DFT results

Co₆Ga₂Al in No. 12 by DFT (PBEsol) → average DOS within approximately ±0.2 eV of the Fermi level 1.087 states/eV per atom, spin polarization near the Fermi level -64.82 %, largest on-site spin moment 1.335 μB
Fe₄Zr₅Si₃ in No. 5 by MACE-MPA-0 (machine-learned potential) → E_form -0.10 eV atom⁻¹
Ni₄CuSn₂Sb in No. 139 by r2SCAN meta-GGA → ρ_calc 8.298 g/cm3, ⟨dNN⟩ 2.496 Å, unit-cell parameter a 5.063 Å, lattice parameter c 10.27 Å, average nearest-neighbor distance at the 6-coordinate Cu site 2.499 Å
Os₈Al in No. 139, at the lattice parameters of Fe₈Al by r²SCAN-L → average DOS within approximately ±0.2 eV of the Fermi level 0.886 states/eV per atom
ilmenite-type MgGeO₃ in No. 148, uniaxial ε_[0001] = +1%, ε⊥ = 0 by r²SCAN+rVV10 → conduction-band effective mass 0.35 m_0
Ni₃Pt₅Si₄ in No. 5 by DFT-LDA (remark: doubtful: it includes the strain energy of another functional's geometry) → energy per atom referenced to the I4̄2m-ordered phase with 75% unlike pairs 17.50 meV per atom
Ag₃P in No. 221 by HISS → V/N 27.7 Å3/atom
PbSrTi₂O₆ in No. 123, external pressure of 2 GPa by DFT (PBEsol) (remark: doubtful) → directionally averaged hole effective mass (harmonic mean) 1.375 m_0
Sr₂UNiO₆ in No. 225 by CHGNet 0.3.0 (machine-learned potential) → incompressibility 122 GPa
V₂PtNi₃ in No. 123 by DFT (PBEsol) (remark: without LO-TO splitting) → highest-frequency Γ mode without LO–TO splitting 288 cm⁻¹
RuSn4 in P3121 by DFT (PBEsol) → elastic tensor component C33 163.8 GPa, elastic tensor component C44 46.98 GPa, ν (Hill average) 0.309, polycrystalline longitudinal elastic wave velocity vl 4.016 km/s, shear sound speed (polycrystalline) 2.112 km/s, θD from elastic constants 248.6 K
C2H6Se6 in P21/c by r²SCAN+D3(BJ) → unit-cell parameter a 8.830 Å, cell parameter along the b axis 4.132 Å, lattice parameter c 15.16 Å, ρ_calc 3.216 g/cm3, ⟨dNN⟩ 1.520 Å, β angle of the conventional unit cell 109.9 degrees
Rh in No. 166 by DFT (PBEsol) → average DOS within approximately ±0.2 eV of the Fermi level 1.487 states/eV per atom, average Fermi velocity 4.104 10⁵ m/s
Co₅Cu₃ in No. 166, +2.25% isotropic strain within the (0001) plane by DFT (PBEsol) → magnetic moment per atom 1.06 μB/atom
Hf₃Zr₂VN₆ in No. 156, -1% isotropic strain within the (0001) plane by HLE17 → average DOS within approximately ±0.4 eV of the Fermi level 0.476 states/eV per atom
InAl₃SbAs₃ in No. 156, -1% isotropic strain within the (0001) plane by HSE06 hybrid DFT → εzz (z normal to the (0001) plane) 0.469 %
La4NiO8 in Cmmm by DFT (PBEsol) → E_form -2.86 eV atom⁻¹
WFe2Pt in I-4m2 by DFT-LDA → E_form -0.15 eV atom⁻¹
InGaSb₂ in No. 156 by PET-OMat-S (machine-learned potential) → arithmetic mean of the Voigt and Reuss shear moduli 20.96 GPa, Hill-averaged Young's modulus 53.30 GPa, elastic tensor component C11 68.40 GPa, elastic tensor component C12 27.70 GPa, elastic tensor component C13 19.02 GPa, elastic tensor component C33 81.36 GPa
Ca₇Bi₃O₂ in No. 139, +2.4% (001) biaxial strain, out-of-plane dimension fixed by HSEsol → average DOS within approximately ±0.4 eV of the Fermi level 0.350 states/eV per atom, strain energy Es 10.64 meV per atom, mean in-plane stress σ∥ (positive = tensile) 2.680 GPa
Na₄HgP₂ in No. 166 by vdW-DF-cx → E_form -0.42 eV atom⁻¹
YCo2Si2 in I4/mmm by PBEsol+DMFT → calculated energy gap 0.00 eV
RaPtCl₆ in No. 166, +1.5% isotropic strain within the (0001) plane by SG4 → median ħω of optical transitions 6.015 eV, strain energy Es 0.390 meV per atom, mean in-plane stress σ∥ (positive = tensile) 0.254 GPa
TiAgGe₂ in No. 129 by HSE06 hybrid DFT → elastic tensor component C33 164.4 GPa, elastic tensor component C44 62.56 GPa, ν (Hill average) 0.281, polycrystalline longitudinal elastic wave velocity vl 5.088 km/s, shear sound speed (polycrystalline) 2.807 km/s, θD from elastic constants 366.0 K
Pt₂CoNiGe₂ in No. 115, at the lattice parameters of Pt₂NiPdGe₂ by vdW-DF-C09 → average DOS within approximately ±0.2 eV of the Fermi level 0.503 states/eV per atom
SnPb8Si3 in P3m1 by mBEEF → average DOS within approximately ±0.4 eV of the Fermi level 0.485 states/eV per atom
KRhSe₂ in No. 166 by PET-OMAD-S (machine-learned potential) → E_form -0.72 eV atom⁻¹
NbRh in No. 123 by TM → E_form -0.42 eV atom⁻¹
CdSnSeTe, 2D slab, biaxially strained in plane by -1% by r2SCAN meta-GGA (remark: doubtful: the smearing may have much effect on the result; without LO-TO splitting) → highest-frequency Γ mode without LO–TO splitting 176 cm⁻¹
Pd4Cu3Ge in I4/mmm by DFT (PBEsol) → V/N 13.3 Å3/atom
Ba₂PtCuSb₂ in No. 187, +1.5% isotropic strain within the (0001) plane by r2SCAN meta-GGA → unit-cell parameter a 4.638 Å, lattice parameter c 9.737 Å, ρ_calc 7.111 g/cm3, ⟨dNN⟩ 2.984 Å, minimum first-shell coordination distance d_min of Cu 2.678 Å, longest Cu bond length in the first coordination shell 2.678 Å
MnZnCr₃AlSe₈ in No. 160 by r2SCAN meta-GGA → unit-cell parameter a 7.507 Å, lattice parameter c 18.32 Å, ρ_calc 5.208 g/cm3, ⟨dNN⟩ 2.498 Å